First-principles data

[DFT (r2SCAN)] ZrMnPt₂ intermetallic (space group #139), (100) face, 8.0 Å thick film: electronic DOS in a window of about ±0.2 eV centered on the Fermi energy = 0.668 states/eV per atom, electron spin polarization in an energy window around E_F = -4.28 %, max. atomic spin moment m_s = 4.571 Bohr magnetons
[hybrid DFT (HSE06)] barium gold gallium antimonide (Ba₂Au₄Ga₃Sb) (space group #21), lanthanum-on-barium substitution, 1-in-6 replacement: energy of substitution = -0.4 eV
[DFT (r2SCAN)] Cd₃STe₂ (space group #1), chlorine-on-tellurium substitution (site 2 of 4), 1-in-8 replacement: energy of substitution = 0.0 eV
[DFT (r2SCAN)] Sc₄AuZnGa₂ intermetallic (space group #166), lithium-on-zinc substitution, 1-in-4 replacement: energy of substitution = 0.4 eV
[r2SCAN+rVV10] strontium scandium rhodium oxide (Sr₃ScRhO₆) (space group #167): calculated widest band gap in the vicinity of the Fermi level = 2.748 eV, calculated energy gap between occupied and unoccupied states = 2.748 eV
[hybrid DFT (HSE06)] Ti₃CN₂(100) surface (space group #129), 7.5 Å thick film: electronic DOS in a window of about ±0.2 eV centered on the Fermi energy = 0.297 states/eV per atom
[AM05] TiCoSn (space group P63/mmc), neutral Co vacancy, 36-atom cell, from the pure elements (remark: doubtful: it includes the strain energy of another functional's geometry): formation enthalpy = 0.5 eV
[hybrid DFT (HSE06)] Nb₇C₃N₄ (space group #187), boron-on-carbon substitution (site 2 of 2), 16.7% B substitution: electronic DOS in a window of about ±0.4 eV centered on the Fermi energy = 0.332 states/eV per atom
[DFT-PBEsol] Mg₅In₆Al intermetallic (space group #71), neutral magnesium-on-indium antisite (next to 1 Al, 4 In and 7 Mg), 36 atoms per supercell, pure elements as reference: formation enthalpy = 0.0 eV
[rVV10] Ti2WMoS8 (space group Pmm2): electronic DOS in a window of about ±0.4 eV centered on the Fermi energy = 0.583 states/eV per atom
[DFT (LDA)] Mg₂BrI₃ (space group #6), two-dimensional (2D) nanosheet, 3 ML: conduction band minimum below the vacuum level = 3.1 eV
[hybrid DFT (HSE06)] zirconium tin selenide (ZrSnSe₄), neutral selenium monovacancy (site 2 of 3) in a sheet, 36 atoms per supercell, pure elements as reference (remark: doubtful: it includes the strain energy of another functional's geometry): formation enthalpy = 2.3 eV
[PET-OMat-S (machine-learned potential)] yttrium gallium antimonide (Y₆GaSb₂) (space group #189) (remark: without LO-TO splitting): highest phonon wavenumber at q = 0 (without LO–TO splitting) = 192 cm^-1
[DFT-PBEsol] Fe₅Ga intermetallic (space group #12): cell volume per atom = 11 A^3/atom
[DFT (r2SCAN)] Ni₅In₃Sn₂ intermetallic (space group #63), (110) face, 7.9 Å thick film: work function φ = 4.3 eV
[HISS+SOC] cesium potassium rhodium chloride (Cs₂KRhCl₆) (space group #225), (110) face, 14.9 Å thick film: valence band maximum below the vacuum level = 7.3 eV